DFT results

Task: estimate the AM05 result for a neutral Li-on-Mg antisite in half-Heusler LiMgBi (supercell size: 24 atoms) (remark: doubtful).
Answer: total magnetization of the cell 0.327 Bohr magnetons and largest local magnetic moment (spin contribution) 0.035 Bohr magnetons

Q: What does optB88-vdW give for a neutral Ta vacancy in ScTaO₄ (C2/c, #15) (supercell size: 24 atoms)?
A: The total magnetization of the cell is 5 Bohr magnetons and the largest local magnetic moment (spin contribution) is 0.865 Bohr magnetons.

Task: estimate the AM05 result for neutral interstitial Cu in NaLiTaNbO₆ (C2, #5) (supercell size: 30 atoms).
Answer: total magnetization of the cell 1 Bohr magnetons and largest local magnetic moment (spin contribution) 0.149 Bohr magnetons

Task: estimate the PBEsol result for a P atom occupying a Se lattice site (next to 1 Cd and 3 Mg) in MgCdSe₂ (P3m1, #156) (12.5% P-doped) (remark: doubtful: the moment doesn't fit the electron count, so bands are partly filled on this k-mesh).
Answer: total magnetization of the cell 0.747 Bohr magnetons and largest local magnetic moment (spin contribution) 0.358 Bohr magnetons